Task: estimate the DFT (PBEsol) result for AlInGa6P4As4 (P1, no. 1).
Answer: calculated band gap 1.0 eV